Simulation summary

Formula & Case & Method & Remark & Energy relative to bulk rutile (P42/mnm) [meV per cation] & Bulk transformation energy from rutile (P42/mnm) to the polymorph from which the slab was cut [meV per cation] \\
\hline
substrate-free brookite-type TiO$_2$ film ((010) orientation, 6 cation layers) & indexed on a 9.2 × 5.4 × 5.1 Å cell, bare & r²SCAN on r²SCAN+rVV10 geometries & not checked against measurements; these methods wrongly put other TiO2 phases below rutile & 230.5 & -28.7 \\